Calculated properties

PBE+D3(BJ) run on GeSSe [P3m1] finished: shear modulus (Hill average) = 22.28 GPa, Young's modulus (Hill average) = 56.34 GPa, elastic constant C11 = 124.0 GPa, elastic constant C12 = 40.85 GPa, elastic constant C13 = 16.72 GPa, elastic constant C33 = 36.08 GPa